r²SCAN+rVV10 run on SrZnSnSe4 in Fdd2, no. 43 finished: formation energy = -1.1 eV/atom
DFT-HSE06 run on CuInSeS in Cc, no. 9 finished: formation energy = -0.6 eV/atom
DFT-r2SCAN run on LuCu2O4 in I4_1/a, no. 88 finished: formation energy = -1.9 eV/atom
DFT-r2SCAN run on TbCo4Ga in P6/mmm, no. 191 finished: formation energy = -0.2 eV/atom
DFT-r2SCAN run on Cu2ZnSnTeSe3 in Cm finished: formation energy = -0.4 eV/atom
DFT-HSE06 run on Ba5Bi3O in Fmmm, no. 69 finished: formation energy = -1.5 eV/atom
r²SCAN+rVV10 run on RbAgCl4 in C2/c, no. 15 finished: formation energy = -1.1 eV/atom
DFT-r2SCAN run on MnFe3Al4 in P4/mmm, no. 123, spin-restricted finished: formation energy = 0.0 eV/atom
HSE06+D3 run on SrHfS3 (strontium hafnium sulfide) in Pnma, no. 62 finished: formation energy = -2.1 eV/atom
DFT-r2SCAN run on K3Nb8O21 in P6_3/mcm, no. 193 finished: formation energy = -2.8 eV/atom
DFT-r2SCAN run on ThRh5As2 in Immm finished: formation energy = -0.7 eV/atom
DFT-r2SCAN run on BaAg2GeS4 in P3_121, no. 152 finished: formation energy = -0.9 eV/atom
r²SCAN+rVV10 run on Bi2ScSe4Cl in C2/m finished: formation energy = -1.1 eV/atom
DFT-r2SCAN run on ZrRu2Au in P4/mmm finished: formation energy = -0.3 eV/atom
r²SCAN+rVV10 run on Mg4Hg3Ga in P4/mmm finished: formation energy = -0.2 eV/atom
DFT-HSE06 run on K4ZnW3O12 in P-1, no. 2 finished: formation energy = -2.1 eV/atom
DFT-r2SCAN run on Ca2GeO4 in P-3m1 finished: formation energy = -2.7 eV/atom
DFT-r2SCAN run on Mg2NiTa2O8 in C2/m, no. 12 finished: formation energy = -2.8 eV/atom
DFT-r2SCAN run on Er2NiSn6 in Cmmm, no. 65 finished: formation energy = -0.5 eV/atom
DFT-r2SCAN run on CsSrHg4 in P6/mmm finished: formation energy = -0.4 eV/atom
r²SCANh run on Li2ZnSiSe4 in I-4, no. 82 finished: formation energy = -1.0 eV/atom
HSE06+D3 run on BaSnTeO6 in P312, no. 149 finished: formation energy = -1.9 eV/atom
DFT-PBEsol run on Nb2BN in Cmcm finished: formation energy = -1.1 eV/atom
r²SCAN+rVV10 run on Ti4MoC4N in R-3m finished: formation energy = -1.0 eV/atom